Simulation summary

| crystal | space group | theory | result |
|---|---|---|---|
| RbCdBrCl2 | P4/mmm | r2SCAN+rVV10 | conduction-band effective mass parallel to the ab plane 0.27 m_0; electron effective mass along the c axis 0.23 m_0 |
| VWFe2 | P4/mmm | r2SCAN | V 3d partial density of states at the Fermi level per eV per V atom 0.80; W 5d partial density of states at the Fermi level per eV per W atom 0.82; Fe 3d partial density of states at the Fermi level per eV per Fe atom 0.61 |
| C19H15NO3S | P-1 | r2SCAN+SOC | hole-band spin splitting 0.00 meV; linear spin-splitting coefficient for holes 0.00 eV Å; CB spin splitting 0.00 meV; CB spin-splitting coefficient α 0.00 eV Å |
| Pd6Ga2B | Fm-3m | r2SCAN | C_abs/V of a small sphere in water (400–700 nm) 18 μm²/μm³; C_abs/V of a small sphere in water (700–1350 nm) 2.5 μm²/μm³ |